Computed values

NiPt$_2$(0001) in P$\bar{3}$m1, #164 (thickness t = 12.9 Å) was studied in WC, where its work function equals 5.5 eV.